HSE06-D3//r2SCAN+rVV10 predicts that Mo(NtBu)2(NMe2)2 adsorbed on amorphous SiO2 with 4.1 F per nm² (coverage 0.69 per nm², intact) (remark: not checked against measurements; one small patch, and a learned potential made the glass; the surface is metastable, as it has a lower form) has an E_ad (negative values indicate attraction to the surface) of -0.97 eV.
LAK on r2SCAN geometries gives an O atom (bonded to 1 In, 2 Ga and 1 Zn at 1.90 to 2.20 Å) in InGaZnO4 in the amorphous phase (defect-free, quenched sample 4) (remark: such values missed their lab check; a learned potential made the glass) a ¹⁷O quadrupolar coupling constant C_Q of -2.42 MHz.
rev-vdW-DF2 gives RuCp2 adsorbed on Al-terminated RuAl(100) precovered with 22.3 Ru per nm² (1.61 nm² cell) (remark: it may split as it lands; the search may have missed a lower arrangement of the layer) a q_ads (Bader) of -0.87 e, a ΔΦ (after minus before adsorption) of -0.85 eV and a highest harmonic wavenumber of the adsorbate of 3080 1/cm.
ωB97M-V/SMD//B3LYP-D4 gives the aqueous cleavage of the Al-F bond of AlF2(H2O)3-F by F⁻ (3 further explicit waters, etchant at 1 mol/L, a path on which the metal first binds the new group) (remark: this method missed its lab check; ωB97M-V's barriers on metals are below measured ones) a gas-phase electronic contribution to the activation free energy at 25 °C of 110.7 kJ mol⁻¹, a continuum solvation contribution to ΔG‡ at 25 °C of -64.4 kJ mol⁻¹, a contribution of the zero-point energy change to the free energy of activation at 25 °C of -3.2 kJ mol⁻¹, a thermal enthalpy contribution to ΔG‡ at 25 °C of -2.3 kJ mol⁻¹ and an activation entropy term −TΔS‡ at 25 °C of 4.9 kJ mol⁻¹.
transition-state theory on HSE06-D3(BJ)//r2SCAN+rVV10 gives the reaction I* + H* → HI(g) (recombinative desorption) at the two atoms of one dimer (Ge-I and Ge-H) on otherwise H-covered Si(001)-2×1 (2.36 nm² cell) (remark: r2SCAN+rVV10 missed its lab check on barriers; a lower path may exist; a spin crossing wasn't calculated) a lg(k/s⁻¹) at 400 °C of -4.6, a lg(k/s⁻¹) at 600 °C of -0.3, a lg(k/s⁻¹) at 800 °C of 2.4 and a lg(k/s⁻¹) at 1000 °C of 4.3.
hybrid DFT (HSE06) predicts that N_{O} in m-hafnia (charge 0, spin 1/2, on the O site with 3 Hf at a mean 2.08 Å, about C1 symmetry, nucleus: Hf with 6 O at 2.05 to 2.27 Å and 1 N at 2.11 Å, 2.11 Å from the atom with the most spin) (remark: this charge is never the stable one; the isotropic part lacks core polarization) has a ¹⁷⁷Hf HFC principal value A_ii (lowest in magnitude) of -19.2 MHz, a hafnium-177 hyperfine interaction tensor eigenvalue with the middle absolute value of -23.7 MHz and a ¹⁷⁷Hf HFC principal value A_ii (greatest in magnitude) of -24.8 MHz.
CCSD(T)//PBE0-D3(BJ) gives the gas-phase reaction Zr(MeCp)2Me(OMe) → Zr(MeCp)2HMe + HCHO (remark: not checked against measurements) a 298 K reaction enthalpy of 233.8 kJ mol⁻¹.
transition-state theory on HSE06-D3(BJ)//r2SCAN+rVV10 predicts that the reaction C5H13O3Si* + H2O → C5H14O3Si + OH* at a full inhibitor layer of trimethoxy(propyl)silane (bound by Si(nPr)(OMe)3 + H* → SiC5H13O2* + CH4O; 1.6 per nm²) on amorphous Ta2O5 with 4.7 OH/nm² (1.27 nm² cell, gas at 10 Pa) (remark: r2SCAN+rVV10 missed its lab check on layers' densities and losses; one patch of a glass that a learned potential made; the slab has a lower form) has an Arrhenius activation energy referenced to the adsorbed state at 250 °C of 1.12 eV, a decadic logarithm of the rate coefficient in s⁻¹ for reaction out of the adsorbed state at 250 °C of 1.0, a decadic logarithm of the reverse reaction rate constant, k in s⁻¹, at 250 °C of 5.1, an E_a for desorption of the gaseous product (Arrhenius, 250 °C) of 1.62 eV, a lg(k_des/s⁻¹) for gaseous product desorption, T = 250 °C of 4.4 and a log10 of the reaction probability per impingement at T = 250 °C of -11.4.
r2SCAN-D4//ωB97X-D3(BJ) predicts that the gas-phase dissociative electron attachment e⁻ + W(OMe)3 → W(OMe)2⁻ + OCH3 (remark: not checked against measurements) has a thermodynamic threshold (T = 0 K) of 3.71 eV.
HSE06 on r2SCAN+rVV10 geometries gives Ge-doped polar orthorhombic (Pca2_1) Hf0.5Zr0.5O2 with Ge on 6.25% of the cation sites and uncompensated vacancies on 3.12% of the O sites (stress-free, one quasi-random Hf15Zr15Ge2O62 cell, uniform polarization reversal with the polar and spacer layers swapping roles) (remark: not checked against measurements) an energy barrier for polarization reversal of 58.2 meV per formula unit.
optB88-vdW//r2SCAN+rVV10 gives bis(ethylcyclopentadienyl)ruthenium adsorbed on a full inhibitor layer of pyridine (bound by pyridine → C5H4N* + ½ H2; 4.5 per nm²) on clean (100)-oriented TiN surface (1.78 nm² cell) (remark: not checked against measurements) a molecular ΔE_ads (negative for binding) of -0.85 eV.
r2SCAN on HSE06 geometries predicts that Tc_{i} in silicon (charge 0, spin 1/2, about D2d symmetry) (remark: sensitive to the k-mesh) has a total spin population on the Si atoms of 0.57 electrons and a total spin population on the Tc atoms of 0.43 electrons.
spin-polarized r2SCAN+rVV10 on geometries relaxed without spin predicts that a thin-film AlN(0001) capacitor (wurtzite phase, NiO2-terminated LaNiO3(001) electrodes, short-circuited) (8 cation planes thick, cubic perovskite LaNiO3 strained to fit the film, single domain) (remark: the same calculation in HSE06 missed its lab check; an electrode reconstructed; an interface reacted; sensitive to spin) has an E_C − E_F at the interface that the polarisation points away from of 3.47 eV, a φ_Bn at the interface where P points from the film into the electrode of 3.32 eV, an E_F − E_V at the interface that the polarisation points away from of 1.46 eV and a Schottky barrier for holes Φ_Bp (P toward the contact) of 1.61 eV.
harmonic transition-state theory on RPBE//rev-vdW-DF2 gives the ligand detachment step Zn(N(CH3)2)(a) → Zn(a) + N(CH3)2(a) on the W(110) slab a base-10 logarithm of the forward reaction rate constant in s⁻¹ at 200 °C of 12.7, a base-10 logarithm of the forward reaction rate constant in s⁻¹ at 300 °C of 12.8, a base-10 logarithm of the forward reaction rate constant in s⁻¹ at 400 °C of 12.9 and a log10 of the reverse rate coefficient in s⁻¹ per surface site at 300 °C, for unit coverages of the reacting species of 9.1.
scalar-relativistic PBE0 predicts that a neutral Ru atom interacting with a neutral Bi atom in vacuum (lowest electronic state found, relative to the separate atoms) (remark: not checked against measurements) has a pair potential V(r) at r = 0.9 Å of 488.6 eV, a pair potential V(r) at r = 1 Å of 311.3 eV and a pair potential V(r) at r = 1.1 Å of 202.6 eV.
HISS predicts that interstitial H at the interface between SiO2 and Si0.75Ge0.25(001) strained to the Si lattice (2.0 Å into the amorphous SiO2 from interface 2, bonded to 1 O at charge +1, bonded to 1 H at charge -1) (remark: one site in one model; a metastable level in HSE06; the defect moves or rebonds away from this site; the same calculation in HSE06 missed its lab check) has an ε(+1/0) − E_VBM, Si0.75Ge0.25 of 0.80 eV.
r2SCAN+rVV10 predicts that a substrate-free Hf0.5Zr0.5O2 film 3 cation layers thick, cut parallel to the (011) plane of the monoclinic P21/c crystal (Hf and Zr in alternate planes, bare) (remark: not checked against measurements) has an in-plane cation–anion polar displacement magnitude δ_∥ at the film center of 0.075 angstrom and a magnitude of the out-of-plane cation off-centering relative to the anions at the slab center of 0.001 angstrom.
ωB97M-V//ωB97X-D3(BJ) gives gaseous P(OH)3 (name: trihydroxyphosphine) an energy of the optimised cation relative to the vertically ionised molecule of -1.02 eV.
rev-vdW-DF2//r2SCAN+rVV10 gives the reaction HF(g) → HF(surface, split or whole) on hydroxylated α-phase Al2O3(0001) with 15.3 bridging OH per nm², after adsorbing 0.7 HF per nm² (1.37 nm² cell) (remark: not checked against measurements; a rebuilt layer, which a real surface needn't reach) a mean ΔE_rxn from zero up to this coverage of -1.29 eV.
ωB97M-V/SMD//B3LYP-D4 predicts that aqueous-phase Si–N bond scission by HF + H3O⁺ in the SiCN model cluster Si(CH3)(NH2)2-NHSiH3 (3 further explicit waters, etchant at 1 mol/L, its parts already together, associative path) (remark: this method missed its lab check; probably overstates the barrier, as another protonated group would leave first; another path, with a much lower barrier, may be taken instead; ωB97M-V's Si-N barriers are far below those from measured etch rates) has an activation free energy at 25 °C (largest rise from the reactants or any earlier minimum) of 52.0 kJ mol⁻¹ and a per-bond log10 TST rate (rate in s⁻¹) for 1 M preassociated etchant at T = 25 °C of 3.7.
r2SCAN-D4//ωB97X-D3(BJ) gives the gas-phase dissociative ionization e⁻ + ZnEt2(NH3) → ZnEt(NH3) + C2H5⁺ + 2 e⁻ (remark: not checked against measurements) a thermodynamic threshold (T = 0 K) of 10.91 eV.
ωB97X-D3(BJ) gives the gas-phase protolysis SiH3N(CH3)2 + HCOOH → SiH2(N(CH3)2)(OCHO) + H2 a r(Si–H) of the reacting bond in the first reactant of 1.49 angstrom, a MBO of the reacting Si–H bond in reactant 1 of 0.95, an atomic charge of Si in the first reactant from Hirshfeld population analysis of 0.34 e, a second reactant's reacting H–O bond length of 0.97 angstrom and a Mayer bond order (MBO) of the reactive H–O bond in the second reactant of 0.95.
hybrid DFT (HSE06) gives a near-interface Si dangling bond (three Si–C back bonds) in model 2 of polar-face 4H-SiC/SiO2 after F addition (0.8 Å into the 4H-SiC from interface 1, the Si face, (0001), of 4H-SiC against SiO2) (remark: one site in one model) a net magnetic moment (spin only) in charge state 0 of 0.00 μB, a F–Si bond length, the shortest bond of the F atom, in charge state 0 of 1.59 angstrom and an intrinsic atomic orbital (IAO) partial charge of F in charge state 0 of -0.52 e.
rev-vdW-DF2 predicts that SiClF3* on Si-terminated NbSi2(10-12) has a ΔE_ZPE,ads of 0.02 eV, a q_ads (Bader) of -0.06 e, a ΔΦ (after minus before adsorption) at one adsorbate per 1.53 nm² of -0.02 eV and a highest harmonic wavenumber of the adsorbate of 961 1/cm.
r2SCAN+rVV10 gives wurtzite AlN with 8.33% Mg and 8.33% Zr on the cation sublattice ((0001) film at -1% biaxial strain, one quasi-random Al40Mg4Zr4N48 cell) (remark: this method missed its lab check) an ε_∞ perpendicular to c of 4.56 and a high-frequency relative permittivity ε_∞ along c of 4.81.
TASK predicts that a near-interface V_O at the 4H-SiC(0001)/Al2O3 interface (1.8 Å into the amorphous Al2O3 from interface 2, the C face, (000-1), of 4H-SiC against Al2O3, at a site bonded to 3 Al) (remark: one site in one model; not converged with the cell's size; the same calculation in HSE06 missed its lab check) has an effective U for charge state -1 of 0.36 eV.
rev-vdW-DF2 gives RhF3 [R-3c] a maximum phonon frequency without non-analytical term correction (NAC) of 541 1/cm, a phonon zero-point energy of 0.060 eV atom⁻¹ and a vibrational contribution to the molar entropy at 298 K, per mole of formula units of 81.3 J/(mol K).
rev-vdW-DF2 gives the reaction cyclo[C(CH2CH3)CH2CH2CHCH]* → EtCpH* + H* on Ru(0001) (EtCpH: 1-ethylcyclopentadiene) a d(C–H) at the transition state for the bond being cleaved of 1.41 angstrom, a magnitude of the imaginary vibrational wavenumber at the saddle point, slab kept rigid of 643 1/cm, a net adsorbate charge at the transition state from Bader analysis of -0.35 e and an E_ZPE(TS) − E_ZPE(IS) of -0.10 eV.
DFT (r2SCAN) predicts that Si-site P at the coincidence heterointerface of CoSi2(111) (Si termination) with Ti(0001) (one solute atom per 0.86 nm², matched at 7:12 surface cells, rotated by 10.9°, Ti strained by -2.2% and -2.2%) (remark: not checked against measurements; an idealized interface, with no sites tried inside the Ti; the partner has distorted; the fracture surfaces are metastable; the host has moments that may be an artifact; the interface was relaxed in a higher electronic state; the conductor would break within itself first) has an E_seg^FS, substitutional solute from bulk CoSi2 to the CoSi2 fracture surface (negative = bound) of -0.87 eV.
DFT (LDA) gives Ce-doped tetragonal Hf0.5Zr0.5O2 (P42/nmc) with 6.25% of the cation sites substituted (clamped to the polar phase's (001) plane at 0% biaxial strain, in its own lowest orientation, one quasi-random Hf15Zr15Ce2O64 cell) (remark: the same calculation in r2SCAN+rVV10 missed its lab check) a total energy relative to the ferroelectric orthorhombic (Pca2_1) film of 34.9 meV per formula unit.
ωB97X-D3(BJ) predicts that gaseous CrO2(OH)2⁺ (doublet, cation of: dihydroxodioxochromium) has a q_Hirshfeld(Cr) of 0.98 e, a lowest Hirshfeld charge q(O) of any O atom bonded only to the central Cr of -0.07 e, a maximum Hirshfeld charge among terminal O ligands on the Cr center of -0.02 e, a sum of the O and H Hirshfeld charges in each hydroxo ligand of 0.06 e, an integrated spin density on the Cr atom (Hirshfeld partitioning) of -0.30 and a lowest Hirshfeld spin on a single terminal O at the Cr centre of 0.35.
B2GP-PLYP-D3(BJ)//ωB97X-D3(BJ) predicts that the gas-phase ion-pair formation e⁻ + ZnMeI → ZnI⁻ + CH3⁺ + e⁻ (remark: not checked against measurements) has a thermodynamic threshold (T = 0 K) of 10.48 eV.